DFT results

- tetragonal CsCu4S3 (cesium copper sulfide) in P4/mmm: r²SCAN+rVV10, from the optical spectrum free-carrier plasma energy 2.05 eV